Calculated properties

compound  space group  system  experimental value  method  remark  result
Li$_2$TeIBr$_5$  Cm, #8  uniaxially strained by +1% along [100]  -  HSE06+D3  -  distance from I to its farthest first-shell neighbor 3.043 Å; mean transverse strain ε$_{trans}$ -0.239 %
CdPtTaLi  F$\bar{4}$3m, #216  -  -  rSCAN  -  hole eff. mass (directional harmonic avg.) 0.423 m0
PbSrTl$_2$Br$_6$  R3, #146  -  -  PBEsol  -  transverse wave speed c$_T$ in a polycrystalline solid 0.933 km/s; Debye temperature from elastic constants 93.82 K
VZr2Se2S4  C2/m  -  -  r2SCAN+D3(BJ)  -  average distance from S to its 3 nearest neighbors 2.500 Å; average distance from Se to its 3 nearest neighbors 2.637 Å
NbInTlLiTe$_4$  I222, #23  -  -  r2SCAN  -  average electron effective mass 0.42 m0
alpha-PbO2-type GeO$_2$  Pbcn, #60  +1.5% isotropic strain within the (001) plane  unstrained GeO2 (phase not stated): density = 4.28 g/cm³  r2SCAN  -  lattice parameter a 4.375 Å; b 5.406 Å; lattice parameter c 4.722 Å; mass density 6.223 g cm⁻³; average distance from each atom to its closest neighbor 1.869 Å; shortest O–X distance (X in the first shell) 1.869 Å
LaLuNb2O8  I-4  -  -  r2SCAN  -  theoretical E$_g$ (direct) 4.414 eV
HgSiF6  R-3  on the lattice of HgGeF6  -  vdW-DF2  without LO-TO splitting  highest phonon wavenumber at q = 0 (without LO–TO splitting) 609 cm-1